| Crystal | Symmetry | System | Theory | Result |
|---|---|---|---|---|
| HfGe2 | Cmcm | (110) surface, 7.3 Å film | PBEsol | mean density of states in a window of roughly ±0.2 eV centred on EF 0.531 states/eV per atom |
| Ti9GeTe17 | No. 160 | - | PBEsol+DMFT | maximum PM-phase persistent d-shell moment 0.099 μB; maximum equal-time d-shell moment 1.556 μB |